DFT results

compound & space group & case & theory & highest long-lived on-site d-electron moment in the paramagnetic (PM) phase [μB] & instantaneous d-shell moment (maximum over sites) [μB] & quasi-particle mass in units of the bare band mass \\
\hline
BaSrNb$_{2}$O$_{6}$ & Fm-3m & P = 10 GPa & PBEsol+DMFT & 0.159 & 1.484 & 1.200 \\